orthorhombic Hf$_2$ZrTiO$_8$ (#25), at 15 GPa | PBE | lattice constant a 3.490 Å | lattice constant b 3.492 Å | lattice constant c 10.10 Å | density 8.423 g/cm³ | mean distance to the nearest neighbour 2.020 Å | shortest distance from Ti to its first shell of neighbours 1.979 Å